Computed values

## rhodium silicide (space group Pnma), interstitial Ar diffusion, at rest Ar takes a site of Si and pushes that atom out, at the highest saddle for diffusion along [010], Ar next to 2 Rh and 3 Si, host Si displaced off the lattice sites
r2SCAN results
closest Ar-Rh contact: 2.19 Å
closest Ar-Si contact: 2.53 Å
off-center displacement of Ar from the vacancy at the nearest ideal Si site: 1.18 Å
jump length λ of the argon atom: 2.80 Å